Q: What does DFT (r2SCAN) give for a Zn atom (bonded to 4 O and 1 H; to 4 O without the defect; 2.01 Å from the defect) at interstitial H (charge -1; as H on metal; nearest metals Ga at 1.6 Å, Zn at 2.0 Å, Zn at 2.4 Å, Ga at 3.1 Å and Zn at 3.1 Å) in amorphous phase of InGaZnO4 (3 K/ps quench) (remark: such values missed their lab check; a learned potential made the glass; usually not the lowest form at this charge)?
A: The C_Q(⁶⁷Zn) is -23.6 MHz and the η (EFG) is 0.65.